Computed values

Formula	Theory	Remark	Dissociation energy D_0 [eV]
Mn(OH)(CO)₃⁻(g) → Mn(CO)₃(g) + OH⁻(g)	ωB97M-V//ωB97X-D3(BJ)	not checked against measurements; the double hybrid and the other functionals disagree	3.81